{"formula": "Sc2AlBN4", "sg": "Pm", "xc": "PBE", "calculated VBM–CBM gap [eV]": 0.35}
{"formula": "BaCaTi2O6", "sg": "P4/mmm", "case": "P4/mmm order with 33% unlike pairs", "xc": "PBE", "calculated VBM–CBM gap [eV]": 1.79}